Compound  Symmetry  System  Theory  Remark  Result  expt.
LiVSe2  R3m  -  PBEsol  doubtful  ⟨ε∞⟩ 16.65; orientationally averaged refractive index in the long-wavelength limit 4.080  -
tetragonal barium aluminum oxide Ba2Al2O5  P4/mmm  -  PBEsol  doubtful  ⟨ε∞⟩ 4.143; orientationally averaged refractive index in the long-wavelength limit 2.035  -
rhombohedral barium cadmium tin oxide BaCdSn2O6  R32  -  PBEsol  doubtful  ⟨ε∞⟩ 5.362; orientationally averaged refractive index in the long-wavelength limit 2.316  -
tetragonal silicon dioxide  I41/amd  -  r²SCAN+D3(BJ)  -  ⟨ε∞⟩ 1.819; orientationally averaged refractive index in the long-wavelength limit 1.349; birefringence Δn (ne − no) -0.002  SiO2 (phase not stated): electronic permittivity = 2.3 (from n squared); SiO2 (quartz (amethyst), P3121): size of the birefringence = 0.009 (single crystal); SiO2 (quartz, P3121): refractive index = 1.553 (at 589.3 nm, 293 K)
LiNbS3  R-3  -  PBEsol  doubtful  ⟨ε∞⟩ 12.62; orientationally averaged refractive index in the long-wavelength limit 3.553  -
orthorhombic Au2BaSiSe4  I222  -  PBEsol  doubtful  ⟨ε∞⟩ 8.334; orientationally averaged refractive index in the long-wavelength limit 2.887  -
tetragonal rubidium tungsten oxide Rb4WO5  I4  -  PBEsol  -  ⟨ε∞⟩ 3.100; orientationally averaged refractive index in the long-wavelength limit 1.761; birefringence Δn (ne − no) -0.113  -
cubic rubidium chloride  Fm-3m  keeping the KCl lattice  PBEsol  -  ⟨ε∞⟩ 2.570; orientationally averaged refractive index in the long-wavelength limit 1.603; birefringence Δn (ne − no) 0.000  unstrained RbCl (Fm-3m): refractive index = 1.549 (at 300 nm); unstrained RbCl (rock-salt, Fm-3m): electronic permittivity = 2.19 (square of optical refractive index)
CaHfN2  P4/nmm  -  PBEsol  -  ⟨ε∞⟩ 6.770; orientationally averaged refractive index in the long-wavelength limit 2.602  -
willemite-II Si3N4  I-43d  +1.5% biaxial strain in the (001) plane  LDA  -  ⟨ε∞⟩ 4.738; orientationally averaged refractive index in the long-wavelength limit 2.177; birefringence Δn (ne − no) -0.013  unstrained Si3N4 (phase not stated): electronic permittivity = 4, refractive index = 2.03 (at 589 nm)
orthorhombic indium aluminum arsenide InAl2As3  Imm2  +2% uniaxial deformation along [001]  PBEsol  doubtful  ⟨ε∞⟩ 11.09; orientationally averaged refractive index in the long-wavelength limit 3.329  -
rutile magnesium fluoride  -  +3% biaxial strain parallel to (110), zero out-of-plane strain  r²SCAN+D3(BJ)-ATM  -  ⟨ε∞⟩ 1.940; orientationally averaged refractive index in the long-wavelength limit 1.393  unstrained MgF2 (P42/mnm): refractive index = 1.37 (infrared range); unstrained MgF2 (rutile, P42/mnm): electronic permittivity = 1.9
Pb4GeSe2Te3  I4mm  -  PBEsol  doubtful  ⟨ε∞⟩ 31.18; orientationally averaged refractive index in the long-wavelength limit 5.584  -
trigonal barium calcium antimonide Ba2CaSb2  P-3m1  -  EV93  doubtful  ⟨ε∞⟩ 9.838; orientationally averaged refractive index in the long-wavelength limit 3.137  -
tetragonal sodium hexafluorotantalate  P42/mcm  -  r2SCAN  -  ⟨ε∞⟩ 2.107; orientationally averaged refractive index in the long-wavelength limit 1.452; birefringence Δn (ne − no) 0.006  -
LiLa2AgO2Se2  P-4m2  -  EV93  -  ⟨ε∞⟩ 6.289; orientationally averaged refractive index in the long-wavelength limit 2.508; birefringence Δn (ne − no) -0.087  -
orthorhombic SrGe2Te3  Immm  -  PBEsol  doubtful  ⟨ε∞⟩ 25.78; orientationally averaged refractive index in the long-wavelength limit 5.077  -
monoclinic Ga3AlS4Br4  Cm  -  EV93  -  ⟨ε∞⟩ 3.962; orientationally averaged refractive index in the long-wavelength limit 1.990  -
monoclinic Pb4SbBr5  C2/m  -  PBEsol  doubtful  ⟨ε∞⟩ 9.269; orientationally averaged refractive index in the long-wavelength limit 3.045  -
monoclinic AlSiTe3  C2/m  -  AK13  -  ⟨ε∞⟩ 8.160; orientationally averaged refractive index in the long-wavelength limit 2.857  -
trigonal ordered Hg0.25Zn0.75S  P3m1  -  PBEsol  doubtful  ⟨ε∞⟩ 7.038; orientationally averaged refractive index in the long-wavelength limit 2.653  -
cubic BZO  Pm-3m  (110) plane strained biaxially by -1%  LDA  -  ⟨ε∞⟩ 4.923; orientationally averaged refractive index in the long-wavelength limit 2.219  unstrained BaZrO3 (Pm-3m): electronic permittivity = 4
monoclinic beryllium cadmium mercury telluride BeCdHgTe3  Cm  -  PBEsol  doubtful  ⟨ε∞⟩ 10.55; orientationally averaged refractive index in the long-wavelength limit 3.249  -
tetragonal magnesium lithium aluminum selenide Mg2LiAlSe4  I-42m  -  EV93  -  ⟨ε∞⟩ 4.401; orientationally averaged refractive index in the long-wavelength limit 2.098; birefringence Δn (ne − no) 0.021  -